Task: estimate the HSE06 result for RbNaMg2P2 [P4mm, tetragonal].
Answer: theoretical lowest direct bandgap 2.01 eV and theoretical E_g^SOC 1.94 eV